Simulation summary

hexagonal BiPO4 (space group P3121), Si substituting for P, 1 in 6 by r²SCAN => substitutional energy 1.47 eV
tetragonal Pt<sub>3</sub>Al (space group P4/mbm, tetragonal), point defect Be<sub>Pt</sub> (site 3 of 3), 1 in 24 by LDA (remark: doubtful: it includes the strain energy of another functional's geometry) => substitutional energy -0.22 eV
Hg3 S2 Se2 Zn1 (space group Pmm2, orthorhombic), point defect Br<sub>Se</sub>, 1 in 8 by r2SCAN+D3(BJ) (remark: doubtful) => substitutional energy 0.00 eV
C2 Cr1 O6 Rb1 (space group R-3, rhombohedral), point defect Si<sub>C</sub>, 1 in 8 by GGA-PBEsol => substitutional energy -2.08 eV
A15 V<sub>3</sub>Au, point defect Ta<sub>Au</sub>, 1 in 8 by GGA-PBEsol => substitutional energy 0.07 eV
CdZn3S3Te (space group Cm), P substituting for S (site 3 of 3), 1 in 12 by r2SCAN+D3(BJ) => substitutional energy 1.62 eV
Cd3 S3 Te2 Zn2 (space group Cm, monoclinic), point defect Ga<sub>Cd</sub> (site 3 of 3), 1 in 9 by r²SCAN => substitutional energy 1.22 eV
La3 O3 Sn1 (space group P-1, triclinic), point defect S<sub>O</sub> (site 3 of 3), 1 in 12 by optB88-vdW (remark: doubtful: it includes the strain energy of another functional's geometry) => substitutional energy 2.63 eV
Ti3Al (space group P63/mmc), Sr substituting for Ti, 1 in 18 by GGA-PBEsol => substitutional energy 3.32 eV
TaAu5 (space group Amm2), Zr substituting for Ta, 1 in 6 by WC (remark: doubtful: it includes the strain energy of another functional's geometry) => substitutional energy -1.44 eV
Fr2ThAt6 (space group Fm-3m), I substituting for At, 1 in 24 by GGA-PBEsol => substitutional energy -0.37 eV
Bi2Te3-type In<sub>2</sub>Te<sub>3</sub>, point defect Cu<sub>In</sub>, 1 in 14 by LDA (remark: doubtful: it includes the strain energy of another functional's geometry) => substitutional energy 1.18 eV
Ni1 O3 Ti1 (space group R3c, rhombohedral), point defect As<sub>O</sub>, 1 in 24 by r2SCAN+rVV10 (remark: not the ground state; doubtful: it includes the strain energy of another functional's geometry) => substitutional energy 7.23 eV
Ga1 N6 Sc2 Y3 (space group Cm, monoclinic), point defect C<sub>N</sub> (next to 2 Ga, 3 Sc and 1 Y), 1 in 18 by HSE => substitutional energy 3.53 eV
Cd3 S1 Se3 Zn1 (space group Amm2, orthorhombic), point defect Al<sub>Zn</sub>, 1 in 4 by HSE (remark: doubtful: it includes the strain energy of another functional's geometry) => substitutional energy 0.76 eV
antiperovskite Sc<sub>3</sub>InN, point defect Sr<sub>In</sub>, 1 in 8 by PET-MAD-S 1.6 (machine-learned potential) => substitutional energy 5.37 eV
Zr2IrNi3Si4 (space group P-4m2), Ta substituting for Zr, 1 in 8 by PET-OMAD-S (machine-learned potential) => substitutional energy 1.80 eV
C1 Mg1 Sc1 Zr2 (space group P4/mmm, tetragonal), point defect O<sub>C</sub>, 1 in 6 by r²SCAN => substitutional energy -4.20 eV
rock-salt InTe, point defect Na<sub>In</sub>, 1 in 16 by GGA-PBEsol => substitutional energy -0.98 eV
Ca2 O7 Ta2 (space group Fd-3m, cubic), point defect Si<sub>O</sub> (next to 4 Ca), 1 in 28 by HSE => substitutional energy 10.41 eV
3C-AlN, point defect Sb<sub>Al</sub>, 1 in 27 by MACE-MPA-0 (machine-learned potential) => substitutional energy 5.42 eV
WZ InAs, point defect Au<sub>In</sub>, 1 in 18 by PET-OMat-S (machine-learned potential) => substitutional energy 1.39 eV
Ag2 Au1 In1 (space group I-4m2, tetragonal), point defect Cd<sub>In</sub>, 1 in 8 by r2SCAN+D3(BJ) (remark: doubtful: it includes the strain energy of another functional's geometry) => substitutional energy -0.06 eV
Hf2 S4 Se2 Zr1 (space group P1, triclinic), point defect Ti<sub>Zr</sub>, 1 in 4 by rVV10 => substitutional energy 0.89 eV